First-principles data

We ran r²SCAN on MoSi2 (C11b) (211) twin boundary with P on Si sites (0.85 nm² per solute atom) (remark: not checked against measurements) and found that its lowest segregation energy, referenced to a substitutional site in bulk MoSi2 (negative values favour segregation) is -0.40 eV.